At the r²SCAN+D3(BJ) level, a neutral Ag-on-Zn antisite (site 2 of 4) in AgZn7Ga4 in P-3m1 (48 atoms per supercell, pure elements as reference) shows a ΔE_f of 0.0 eV.